First-principles data

According to SG4, C3 Ge1 Si5 Sn3 (space group Cm) has an energy relative to the composition-weighted average of SnGe2C and SnSi2C in their R3m forms of 17.97 meV/atom.